Simulation summary

DFT (r2SCAN) gives magnesium scandium tantalum nitride (MgScTa2N4) (space group P-3m1, trigonal) a net magnetic moment μ of 0.0 μB/atom.